Simulation summary

## arsenic vacancy (V_As) close to the interface of indium-terminated InAs(001) with Al2O3, 2.0 Å beneath interface 1 in InAs, upper cation-terminated (001) InAs–Al2O3 interface
HISS results
remark: one site in one model; a nearby site is lower; a lower state of another sort isn't counted; includes a wider rearrangement of the stack; the defect moves or rebonds away from this site; the same calculation in HSE06 missed its lab check
thermodynamic charge transition level ε(+3/+1) referenced to the InAs valence band maximum: 0.33 eV

## an In vacancy near the interface of HfO2 on In-terminated InAs(001), 0.2 Å into the InAs from interface 2, the lower cation-terminated (001) face of InAs against HfO2, at a site bonded to 2 As + 3 O
hybrid DFT (HSE06) results
remark: one site in one model; one charge is only metastable; includes a wider rearrangement of the stack; the defect moves or rebonds away from this site; not converged with the cell's size; this method missed its lab check
thermodynamic charge transition level ε(+1/-1) referenced to the InAs valence band maximum: 0.60 eV
trap level (+1/-1) below E_C of InAs: -0.35 eV
Fermi level above the amorphous HfO2 VBM at which charge states +1 and -1 have equal formation energy: 2.76 eV
E_C − E_t (+1/-1, a-HfO2): 2.80 eV
thermodynamic charge transition level ε(-2/-3) referenced to the InAs valence band maximum: 0.70 eV
trap level (-2/-3) below E_C of InAs: -0.45 eV